Simulation summary

Task: estimate the rev-vdW-DF2 result for the dissociation of adsorbed SiSiSi into adsorbed Si2 and Si on Ir(211) (remark: this method missed its lab check; an adsorbate's atoms are at most weakly bonded to each other; the barrier may be too low, as DFT didn't follow the whole path).
Answer: transition-state energy relative to the adsorbed reactant 0.51 eV

Q: What does RPBE ΔSCF on r2SCAN+rVV10 geometries give for a surface Si atom (bonded to 3 Co and 2 Si, and to Cl and Zr of the adsorbate; level with the adsorbate-free surface's top heavy atom; one of 2 alike) beside intact adsorbed ZrCl4 on CoSi2(111) (bare, Si-Co-Si termination) (coverage 0.91 per nm²) (remark: its lab check passed, but had no case like this; at best metastable, as a reacted form is lower)?
A: The Si 2p3/2 core-level binding energy relative to EF (calibrated against one experimental peak) is 99.52 eV and the binding energy offset of the silicon 2p3/2 photoemission peak from the substrate's own peak is 0.03 eV.

Task: estimate the LC-ωPBE-D3(BJ)/SMD//B3LYP-D4 result for the cleavage of the Si–H bond in the SiGe cluster model SiH(GeH3)2–H by HF in aqueous solution (3 further explicit waters, etchant at 1 mol/L, associative path) (remark: this method missed its lab check; in ωB97M-V/SMD it lies below a neighboring minimum, so is no barrier from that side).
Answer: ΔG_TS1 vs. isolated reactants (Si–F bond making plus 2 H transfers, T = 25 °C) 75.4 kJ mol⁻¹

Q: What does ωB97M-V//ωB97X-D3(BJ) give for the gas-phase dissociation InMe(NEt2)⁻ → In(NEt2)⁻ + CH3 (remark: not checked against measurements)?
A: The dissociation energy D_0 is 2.34 eV.

Q: What does r2SCAN give for the Mg_Zn–H_i pair in zincite (zinc oxide) (charge +1, Cs symmetry, local vibrational mode: the 7th highest of 7 found about its light atoms, in a phonon gap) (remark: its lab check passed, but had no case like this)?
A: The harmonic vibrational frequency is 303 cm-1 and the harmonic frequency with ²⁶Mg replacing ²⁴Mg at the defect's Mg site is 299 cm-1.

Task: estimate the HSE06 on r2SCAN geometries result for an O atom (bonded to 2 Ga and 1 Zn at 1.82 to 1.99 Å) in a-InGaZnO4 model prepared by cooling at 270 K/ps (defect-free, quenched sample 8) (remark: such values missed their lab check; a learned potential made the glass).
Answer: C_Q (e²qQ/h) of ¹⁷O 4.78 MHz

Q: What does HSE06+D3(BJ)//r2SCAN+rVV10 give for a Ru monomer on bare MgO(100) (remark: the same calculation in r2SCAN+rVV10 missed its lab check on metal adatoms)?
A: The ΔE_ads from the free atom (negative = exothermic) is -1.296 eV.

Task: estimate the r2SCAN result for MnP-type NiSi with Al substituted on Ni sites at the (101) twin boundary (one solute atom per 1.01 nm²) (remark: not checked against measurements; the solute relaxes over 1 Å off that site).
Answer: energy change on moving the solute from a substitutional site in bulk NiSi to the most stable segregation site -1.74 eV